First-principles data

compound	symmetry	method	energy of mixing ΔE_mix (reference states: SrBi2O6 and BaBi2O6, both in space group P-31m) [meV atom⁻¹]
ordered Ba0.5Sr0.5Bi2O6	No. 12	PBEsol	5.198